Simulation summary

According to hybrid DFT (HSE06), N_O-Ca_Y in cubic yttrium sesquioxide (No. 206) (charge +2, spin 1, on the Y site with 6 O at a mean 2.28 Å, about C1 symmetry, nucleus: Ca with 5 O at 2.22 to 2.39 Å and 1 N at 2.45 Å, part of the defect, 2.45 Å from the atom with the most spin) (remark: the isotropic part lacks core polarization) has an isotropic hyperfine coupling constant a_iso of ⁴³Ca of 2.08 MHz and an anisotropic ⁴³Ca hyperfine constant b (A∥ = a + 2b) of -0.79 MHz. According to DD-PBE0 on HSE06 geometries, Ca_Ga-As_N in GaN (gallium mononitride) (charge 0, spin 1/2, about C3v symmetry, nucleus: Ca with 4 N at 2.19 to 2.50 Å and 1 As at 2.63 Å, part of the defect, 2.63 Å from the atom with the most spin) (remark: the isotropic part lacks core polarization) has an isotropic hyperfine coupling constant a_iso of ⁴³Ca of -19.4 MHz and an anisotropic ⁴³Ca hyperfine constant b (A∥ = a + 2b) of -5.71 MHz.